First-principles data

[HSE06] intermetallic RhCu4Zn5 (P4/mmm), (101) surface, slab thickness = 8.7 Å (remark: doubtful: it includes the strain energy of another functional's geometry): γ_surf = 1.57 J m-2
[HSE06+D3(BJ)] 2H-NbS2 (P6_3/mmc), vanadium incorporated on the Nb sublattice, sublattice concentration 1/8 (remark: doubtful): net magnetic moment of the simulation cell (spin only) = 5.991 μB
[HSE06] BaCuSbSe3 (P-1), Mg substituting for Sb, 1 in 6: theoretical largest Eg near the Fermi energy = 1.374 eV, theoretical occupied-unoccupied gap = 0.000 eV
[HSE06] CdSiP2 (I-42d): theoretical band gap = 2.06 eV; vs observed: band gap 2.25 eV
[r2SCAN] titanium aluminum tin carbide Ti4AlSnC2 (P-6m2): lattice parameter a = 3.111 Å, c lattice constant = 13.71 Å
[PBEsol] hexagonal YInO3 (P6_3cm), point defect Fe_In, sublattice concentration 1/6: theoretical occupied-unoccupied gap = 0.895 eV
[PBEsol] VMoN2 (P-6m2), Sb substituting for V, 1 in 9: DOS near EF (about ±0.4 eV) = 0.475 states/eV per atom
[r2SCAN-L] α-Ti3C2Si, point defect Li_Ti (6-fold site), with 5.56% lithium: DOS near EF (about ±0.4 eV) = 0.318 states/eV per atom
[HSE06] barium palladium zinc antimonide BaPdZnSb2 (Cmme), point defect Pb_Sb (4-fold site), sublattice concentration 1/12: energy of substitution = 0.46 eV
[r2SCAN+SOC] Sr2Zn4GeSi3 (P-4m2), In substituting for Si (4-fold site), 1 in 12 (remark: doubtful): DOS near EF (about ±0.4 eV) = 0.180 states/eV per atom
[r2SCANh] B6P5N (P-62m): theoretical band gap = 0.94 eV
[PBEsol] In2Si2O7 (C2/m), point defect Li_In, sublattice concentration 1/6: energy of substitution = 3.84 eV
[HSE06] barium manganese nitride Ba2MnN4 (Fmmm) (remark: doubtful): net spin moment = 0.22 Bohr magnetons per atom
[r2SCAN] Au4In (C2/m), neutral In vacancy, 30-atom cell: DOS near EF (about ±0.4 eV) = 0.308 states/eV per atom
[HSE06] cobalt aluminum silicide Co2AlSi2 (P-3m1), point defect Sb_Al, sublattice concentration 1/6: DOS near EF (about ±0.4 eV) = 0.185 states/eV per atom
[HISS] Y3PSe2, (10-10) thin film, ~14 Å slab cut parallel to {211} of the cubic parent structure, with La occupying the outermost Y sites: DOS near EF (about ±0.2 eV) = 0.310 states/eV per atom